First-principles data

Q: What does r2SCAN + Kubo-Greenwood on PBEsol geometries give for randomly placed W atoms on Rh sites in Rh (space group Fm-3m) (12.0 per 100 lattice sites, atoms at rest, averaged over directions)?
A: The electrical resistivity in the T → 0 limit is 29.7 μΩ·cm and the ρ$_{res}$/c (c = defect concentration) is 2.5 μΩ cm per % of sites.

Q: What does LDA + Kubo-Greenwood on PBEsol geometries give for randomly placed Al atoms on Si sites in CoSi$_{2}$ (space group Fm-3m) (12.1 per 100 lattice sites, or 18% of the Si sites, atoms at rest, averaged over directions)?
A: The electrical resistivity in the T → 0 limit is 13.4 μΩ·cm and the ρ$_{res}$/c (c = defect concentration) is 1.1 μΩ cm per % of sites.

Task: estimate the PBEsol + Kubo-Greenwood result for amorphous solid Ru$_{50}$Ti$_{50}$ (melt-quenched, atoms at rest) (remark: the same calculation in r2SCAN missed its lab check on glasses; a learned potential made the glass).
Answer: resistivity at 0 K 158 μΩ·cm

Q: What does LDA + Kubo-Greenwood on PBEsol geometries give for randomly placed Ta atoms on Ru sites in Ru (space group P6$_{3}$/mmc) (12.0 per 100 lattice sites, atoms at rest, averaged over directions)?
A: The electrical resistivity in the T → 0 limit is 36.0 μΩ·cm and the ρ$_{res}$/c (c = defect concentration) is 3.0 μΩ cm per % of sites.

Task: estimate the PBEsol + Kubo-Greenwood result for randomly placed Ge atoms on Al sites in Al$_{2}$Cu (space group I4/mcm) (2.9 per 100 lattice sites, or 4% of the Al sites, atoms at rest, averaged over directions) (remark: may be somewhat high, as the method gives the perfect crystal a resistivity too).
Answer: electrical resistivity in the T → 0 limit 4.6 μΩ·cm and ρ$_{res}$/c (c = defect concentration) 1.6 μΩ cm per % of sites

Task: estimate the PBEsol + Kubo-Greenwood result for randomly placed Rh atoms on Al sites in Al (space group Fm-3m) (12.0 per 100 lattice sites, atoms at rest, averaged over directions).
Answer: electrical resistivity in the T → 0 limit 45.3 μΩ·cm and ρ$_{res}$/c (c = defect concentration) 3.8 μΩ cm per % of sites

Q: What does PBEsol + Kubo-Greenwood give for randomly placed Si vacancies in RhSi (space group Pnma) (12.0 per 100 lattice sites, or 24% of the Si sites, atoms at rest, averaged over directions) (remark: the lattice partly rebuilt itself on relaxing; a cell changed shape, which a film might not allow; not fully relaxed)?
A: The electrical resistivity in the T → 0 limit is 172 μΩ·cm and the ρ$_{res}$/c (c = defect concentration) is 14 μΩ cm per % of sites.

Q: What does r2SCAN + Kubo-Greenwood on PBEsol geometries give for randomly placed Al vacancies in Al$_{3}$Ni$_{5}$ (space group Cmmm) (6.2 per 100 lattice sites, or 17% of the Al sites, begun with parallel moments, atoms at rest, averaged over directions, two spin channels in parallel) (remark: spin mixing could raise it; this functional tends to overestimate metals' moments)?
A: The electrical resistivity in the T → 0 limit is 77.2 μΩ·cm and the ρ$_{res}$/c (c = defect concentration) is 12 μΩ cm per % of sites.